Calculated properties

| Formula | System | Method | Remark | Result |
|---|---|---|---|---|
| gas-phase dissociative ionization e⁻ + AsH2Me → AsHMe⁺ + H + 2 e⁻ | - | r²SCAN-D4//ωB97X-D3(BJ) | not checked against measurements | thermochemical threshold at 0 K 11.68 eV |
| polar orthorhombic (Pca21) ZrO2 with La on 6.25% of the cation sites and compensating vacancies on 1.56% of the O sites | (001) film at -2% biaxial strain, one quasi-random Zr30La2O63 cell | r²SCAN+rVV10 | - | effective number of nearest neighbors of La 6.5; average first-shell bond length of La 2.386 angstrom; effective number of nearest neighbors of Zr 6.6; average first-shell bond length of Zr 2.130 angstrom; effective number of nearest neighbors of O 3.3; average first-shell bond length of O 2.133 angstrom |
| gas-phase ion-pair formation e⁻ + Zn(NHtBu) → Zn⁺ + NHtBu⁻ + e⁻ | - | CCSD(T)//ωB97X-D3(BJ) | not checked against measurements | thermochemical threshold at 0 K 9.51 eV |
| amorphous In-Ga-Zn oxide (In:Ga:Zn = 3:2:1) | O atom (bonded to 2 Ga and 1 Zn; 2.49 Å from the defect) at an O vacancy holding two H (charge 0; as two H on metals; the missing O was bonded to 2 In, 1 Ga and 1 Zn; nearest metals Zn at 1.9 Å, Ga at 2.1 Å, In at 2.5 Å, In at 3.1 Å and In at 3.6 Å) | LAK on r²SCAN geometries | such values missed their lab check; a learned potential made the glass | NQCC C_Q for ¹⁷O 3.62 MHz |
| polar orthorhombic (Pca21) Hf0.5Zr0.5O2 with Nd on 18.8% of the cation sites and compensating vacancies on 4.69% of the O sites | stress-free, one quasi-random Hf13Zr13Nd6O61 cell | r²SCAN | not checked against measurements; the polar phase is strongly distorted | a-axis lattice constant 5.274 angstrom; lattice constant b 5.162 angstrom; lattice constant c 5.190 angstrom |
| the gas-phase reaction NbCl2 → NbCl + Cl | - | a collision-limit estimate on PBE0-D3(BJ) | not checked against measurements | maximum possible log10 k∞ at 200 °C, k∞ in s⁻¹ -37.3; maximum possible log10 k∞ at 300 °C, k∞ in s⁻¹ -27.9; maximum possible log10 k∞ at 400 °C, k∞ in s⁻¹ -21.4 |
| •C≡C3 dangling-bond defect centered on a top-layer Si site near the SiO2/4H-SiC{0001} interface (model 4) | 0.9 Å into the 4H-SiC from interface 1, the Si face, (0001), of 4H-SiC against SiO2, total charge 0, reaction: C• + H2O → C-OH + H | r²SCAN | one path at one site in one model; only H's modes are counted; not checked against measurements | forward-barrier shift from zero-point motion with hydrogen -0.255 eV; ZPE correction to the forward barrier (D) -0.180 eV; ZPE correction to the reverse activation energy (H) 0.009 eV; zero-point energy correction to the reverse barrier for deuterium 0.006 eV; ZPE(final state) − ZPE(initial state), H isotope -0.264 eV; reaction-energy shift from zero-point motion for ²H -0.187 eV |
| gas-phase reaction GeCl3(OiPr) → GeHCl3 + Me2CO | - | r²SCAN-D4//PBE0-D3(BJ) | not checked against measurements | reaction enthalpy change, ΔH_rxn (298 K) 86.7 kJ/mol |
| bixbyite In2O3 | substitutional Fe on the In site, charge +1, spin 2, on the In site with 6 O at a mean 2.19 Å, about C2 symmetry, nucleus: O with 1 Fe at 2.03 Å and 3 In at 2.17 to 2.24 Å, 2.03 Å from the atom with the most spin, mean of 2 alike | HSE06 | - | ¹⁷O hyperfine coupling (Axx + Ayy + Azz)/3 -4.48 MHz; A_dip(¹⁷O) (A∥ = A_iso + 2A_dip) 0.77 MHz; nuclear quadrupole coupling constant of ¹⁷O -2.85 MHz; nuclear quadrupole coupling asymmetry η 0.16; site spin magnetisation (Voronoi-cell integration) -0.015 electrons; s-projected spin magnetization within the atom's PAW sphere 0.002 electrons |
| gas-phase ion-pair formation e⁻ + Mn(MeCp)(CO)3 → Mn(MeCp)(CO)2⁻ + CO⁺ + e⁻ | - | B2GP-PLYP-D3(BJ)//ωB97X-D3(BJ) | not checked against measurements; the double hybrid and the other functionals disagree; spin-contaminated | thermochemical threshold at 0 K 16.45 eV |
| C2 adsorbed on Rh(111) already carrying 7.9 O adatoms per square nanometre | 1.01 nm² cell | rev-vdW-DF2 | the layer rearranges into a higher form than its reference, and a lower one may exist; the search may have missed a lower arrangement of the layer | net atoms-in-molecules (AIM) charge of the adsorbate -0.59 e; adsorption-induced work function change -0.03 eV; highest unscaled harmonic adsorbate frequency ω_max 1320 cm^-1 |
| the reaction Ta(CH3O)2(NH3)* → Ta(CH3OH)(CH3O)(NH2)* on N-terminated ε-TaN(10-11) | - | harmonic transition-state theory on rev-vdW-DF2 | this method missed its lab check on barriers | log10 k_fwd (s⁻¹) at 200 °C 0.8; log10 k_fwd (s⁻¹) at 300 °C 2.8; log10 k_fwd (s⁻¹) at 400 °C 4.3; log10 of the reverse rate coefficient in s⁻¹ at 300 °C 6.4 |